Si2N2O, Si recoil, in sinoite (c < b < a), an atom bonded to 3 N and 1 O in a 200-atom cell at 0 K, recoiling about 3° off a bond toward the bonded neighbour, 3° off-bond, 97° from the c axis, 0.1 Å from the O atom 1.6 Å ahead, one 32.6 eV recoil event
functional: r²SCAN molecular dynamics
distance of the struck atom from its site (at 415.71 fs): 0.32 Å